Calculated properties

Task: estimate the transition-state theory on CCSD(T)//PBE0-D3(BJ) result for the gas-phase reaction Si(NMe2)3(OtBu) → Si(NMe2)3(OH) + Me2C=CH2 (remark: not checked against measurements).
Answer: log10(k∞/s⁻¹) at 200 °C -13.4, log10(k∞/s⁻¹) at 300 °C -8.6 and log10(k∞/s⁻¹) at 400 °C -5.2

Task: estimate the r2SCAN+rVV10//rev-vdW-DF2 result for an adlayer of SiH3 on Si-terminated C49-TiSi2(021) (axes a < c < b) (1.36 nm² cell) (remark: not checked against measurements; the surface itself rearranges; at best metastable in rev-vdW-DF2).
Answer: average formation energy per adsorbate at a coverage of 11.1 nm⁻², relative to gas-phase SiH₄ and H₂ 0.26 eV

Q: What does TASK on r2SCAN+rVV10 geometries give for a metal-ferroelectric-metal stack of (001)-oriented P4mm PbTiO₃ and Pt(001) electrodes at zero bias (17 cation planes thick, ending in TiO2, fcc Pt strained to fit the film, abrupt single-domain model, with Zr in place of all the outermost cations at its top interface, polarized toward the top interface) (remark: not checked against measurements; a band edge is near the Fermi level in r2SCAN+rVV10, so carriers may spill into the film)?
A: The out-of-plane E-field in the film (negative if depolarizing) is 2.2 MV/cm.

Q: What does PBEsol ΔSCF on r2SCAN geometries give for C at an interstitial site in AlN (aluminum nitride) (charge +4, atom: Al with 4 N at 1.79 to 1.96 Å and 1 C at 2.20 Å, 2.2 Å from the defect) (remark: such values missed their lab check, which had only other elements)?
A: The ΔBE(Al 2p) vs. defect-free bulk is 2.56 eV.

Task: estimate the DD-PBE0 result for one added water molecule (whole or as two hydroxyls) in amorphous Ga-Zn oxide (Ga:Zn = 1:5) (at a site beside a void where it rests at charge 0 as two hydroxyls, with O bonded to Zn at 1.95 Å, Zn at 1.96 Å, and O bonded to Zn at 2.02 Å, Ga at 2.05 Å, Zn at 2.06 Å) (remark: a learned potential made the glass; not checked against measurements, and a related check on crystals missed; one site in one model).
Answer: ΔE(molecule → 2 OH) -1.20 eV

Q: What does HSE06-D3//r2SCAN+rVV10 give for Ge(100)-(2×1) with one H on each dimer atom and adsorbed HCl (molecularly adsorbed at 0.78 per nm²) (remark: not checked against measurements)?
A: The E_slab+ads − E_slab − E_ads,free is -0.25 eV.

Q: What does DD-PBE0 give for the Cl_O defect in a-In-Zn-O (In/Zn = 1/5) (O site with original O–Zn bond lengths of 1.96, 1.99, 2.01 and 2.09 Å, EF at the CBM, referenced to ½Cl₂ and ½O₂) (remark: a learned potential made the glass; not checked against measurements; one site in one model)?
A: The defect formation energy E^f[X^q] for q = +1 is 1.84 eV.

Q: What does ωB97M-V/SMD//B3LYP-D4 give for the aqueous cleavage of the Sn-O bond of Sn(CH3)(OH)2-OSn(OH)2CH3 (a cluster model of a tin-oxo resist) by Cl⁻ (1 M etchant, 3 more waters treated explicitly, bond from the metal to the incoming group forms first) (remark: this method missed its lab check; the metal has fewer neighbors than in many solids, so may react far more easily than its film; the metal may hold too few waters; ωB97M-V's barriers on metals are below measured ones; forms with a further bridge, which can be much lower, were left out)?
A: The ΔE‡_elec(gas) contribution to ΔG‡ (25 °C) is 34.3 kJ/mol, the contribution of implicit solvation to the free energy of activation at 25 °C is 7.7 kJ/mol, the ΔZPE term of the free-energy barrier ΔG‡ at 25 °C is -6.6 kJ/mol, the thermal enthalpy component of the free energy barrier at 25 °C is 0.8 kJ/mol and the activation entropy term −TΔS‡ at 25 °C is -3.9 kJ/mol.

Task: estimate the BEEF-vdW on rev-vdW-DF2 geometries result for an ordered monolayer of the thiol C12H26S (R-SH → RS* + H*, R = dodecyl, H* on a surface anion) on pristine anatase TiO₂(101) (remark: this kind of calculation missed its lab check; at one density or more, protons moved, so the layer isn't quite the equation's product).
Answer: most favourable monolayer density in terms of energy per molecule (of 2.58, 3.45 and 5.17) 2.58 molecules/nm²

Q: What does rev-vdW-DF2 give for scission of surface-bound CH₂CO into surface-bound CH₂ and CO on Co(0001)?
A: The C–C distance at the transition state (breaking bond) is 1.73 angstrom, the absolute value of the transition-state imaginary frequency, frozen slab is 339 cm-1 and the net Bader charge of the adsorbate at the transition state is -0.54 e.

Q: What does ωB97M-V//ωB97X-D3(BJ) give for the gas-phase dissociative ionization e⁻ + Mg(OEt)2 → Mg(OEt) + OEt⁺ (rearranged) + 2 e⁻ (remark: not checked against measurements)?
A: The thermodynamic threshold energy at 0 K is 10.30 eV.

Q: What does GGA-PBEsol give for Rh grown pseudomorphically on Ni(111) (remark: the same calculation in r2SCAN+rVV10 missed its lab check on wetting)?
A: The energy change per atom on transferring metal from its unstrained bulk to monolayer 1 (negative when it wets) is 0.41 eV, the per-atom energy of added monolayer 2 with the unstrained bulk metal as zero is 0.57 eV, the per-atom energy of added monolayer 3 with the unstrained bulk metal as zero is 0.57 eV, the change in surface free energy from the first ML at 0 K, with the metal chemical potential set to the bulk metal is 1.27 J/m2, the −E_ads per atom for the first monolayer, relative to free atoms (positive = bound) is 6.26 eV and the first-monolayer subsurface energy relative to the surface overlayer, per atom (negative if burial is favoured) is 0.17 eV.

Task: estimate the scalar-relativistic r2SCAN result for an isolated pair of neutral Al and Ta atoms (lowest electronic state found, relative to the separate atoms) (remark: not checked against measurements; lacks spin-orbit coupling, which matters here).
Answer: interatomic potential at 0.9 Å 175.6 eV, interatomic potential at 1 Å 114.3 eV, interatomic potential at 1.1 Å 73.66 eV, interatomic potential at 1.2 Å 47.70 eV, interatomic potential at 1.3 Å 30.95 eV and interatomic potential at 1.4 Å 20.15 eV

Q: What does r²SCAN give for a Ga atom (neighbours O at 1.86, 1.87, 1.87 and 1.89 Å; H at 1.95 Å; nearest metal Ga at 2.72 Å; 1.95 Å from the defect) at an O vacancy holding two H (charge +1; as two H on metals; the missing O was bonded to 2 Ga and 2 Zn; nearest metals Ga at 2.2 Å, Zn at 2.4 Å, Ga at 2.4 Å, Zn at 2.6 Å and Ga at 3.6 Å) in gallium zinc oxide (amorphous, 2 Ga per 1 Zn) (remark: a learned potential made the glass; this form is never the stable one in HSE06)?
A: The s contribution to the local spin moment in the PAW sphere is -0.008 electrons, the np↑ − np↓ within the atomic PAW sphere is -0.005 electrons and the nd↑ − nd↓ in the atom's PAW sphere is 0.014 electrons.

Q: What does DD-RSH-CAM give for F at an interstitial site in cubic CeO₂ (remark: r2SCAN misplaces the host's 4f levels; a lower state may be missing; the guest may have taken a host atom's site; this method missed its lab check)?
A: The (3+/+) level relative to the valence band maximum is 1.59 eV, the (3+/+) level's depth below the conduction band minimum is 3.54 eV, the (+/-) level relative to the valence band maximum is 2.15 eV and the (+/-) level's depth below the conduction band minimum is 2.99 eV.

Task: estimate the r2SCAN + SOC result for hexagonal intermetallic LuRhSn (P6̄2m, No. 189) (r2SCAN-optimized geometry).
Answer: mean Fermi velocity vF 4.72 ×10⁵ m/s

Q: What does ωB97M-V without VV10//ωB97X-D3(BJ) give for gaseous ClCN (name: cyanogen chloride)?
A: The magnitude of the dipole moment is 3.00 D and the orientationally averaged static electronic polarizability is 4.57 Å³.

Task: estimate the r2SCAN on r2SCAN+rVV10 geometries result for a surface Zr atom (bonded to 6 O, and to N of the adsorbate; 1.5 Å below the adsorbate-free surface's top heavy atom; one of 2 alike) beside the adsorbed product of the step O-H* + ZrCp(NMe2)3 → O-Zr(C5H5)(NMe2)2* + HNMe2 on hydroxylated monoclinic ZrO2(-111), with 4.5 bridging OH per nm² (coverage 0.75 per nm²) (remark: the product may have lower forms).
Answer: Bader charge on Zr in the ground state 2.65 e, Zr Bader charge (core-hole state, incl. hole charge) 2.67 e and spread of the Zr 3d5/2 initial-state shifts across like atoms (highest minus lowest) 0.27 eV

Task: estimate the harmonic transition-state theory on r2SCAN+rVV10//rev-vdW-DF2 result for CO₂* → CO* + O* on Mo(111) (remark: the same calculation in rev-vdW-DF2 missed its lab check on barriers).
Answer: log10(kf/s⁻¹) at 200 °C 7.8, log10(kf/s⁻¹) at 300 °C 8.7, log10(kf/s⁻¹) at 400 °C 9.4, log10 of the reverse rate constant in s⁻¹ at 300 °C, per site at unit coverages 2.9 and base-10 logarithm of the reactive sticking coefficient at 300 °C 0.0

Q: What does r2SCAN-D4//ωB97X-D3(BJ) give for the gas-phase dissociative electron attachment e⁻ + CF3OCF=CF2 → CF3O⁻ + C2F3 (parent molecule: perfluoro(methyl vinyl ether)) (remark: not checked against measurements)?
A: The thermodynamic threshold energy at 0 K is 0.11 eV.

Q: What does HSE06-D3(BJ)//r2SCAN+rVV10 give for the reaction O-H* + HfCl4 → O-HfCl3* + HCl at a full inhibitor layer of bis(dimethylamino)dimethylsilane (bound by SiMe2(NMe2)2 + H* → SiC4H12N* + C2H7N; 1.7 per nm²), less one molecule per cell, on non-crystalline HfO₂ with 6.7 surface OH groups per square nanometer (A = 1.19 nm² per cell) (remark: not checked against measurements; one patch of a glass that a learned potential made)?
A: The energy of the separated products relative to the separated reactants is -1.48 eV.

Task: estimate the PBEsol ΔSCF on r2SCAN+rVV10 geometries result for an F atom (bonded to B, and to Ga of the surface) of intact adsorbed BF3 on amorphous InGaZnO4 with 6.9 OH per nm² (coverage 0.86 per nm²) (remark: its lab check passed, but had no case like this; one small patch, and a learned potential made the glass; the surface is metastable, as it has a lower form; partly dissociated, with a bond stretched by over 18%; a bond of the surface opens).
Answer: EB(F 1s) (adsorbate-free surface E_vac = 0, calibrated to one experimental line) 690.91 eV

Task: estimate the r2SCAN+rVV10 result for the etch step *Ir + *Br → IrBr(g) (the Ir is an adatom, and takes Br from the terrace) on Br-covered Ir(111) (1.0 Br atoms per nm² on the terrace) (surface area of 1.02 nm² per cell) (remark: not checked against measurements; the open-shell product is less sure).
Answer: ΔE_rxn including desorption of the products 5.12 eV, energy change on desorption of the gaseous product 5.45 eV and energy cost of releasing the gaseous product from its lowest adsorbed form found 5.89 eV

Q: What does rev-vdW-DF2 give for cyclo[C(CH₂CH₃)(SiCl₃)CHCHCHCH] on Ni-terminated δ-Ni₂Si(100) (axes b < a < c) (remark: this method missed its lab check on binding energies)?
A: The G_ads (harmonic), 10 Pa, 200 °C is -0.51 eV, the G_ads (harmonic), 10 Pa, 300 °C is -0.20 eV and the G_ads (harmonic), 10 Pa, 400 °C is 0.11 eV.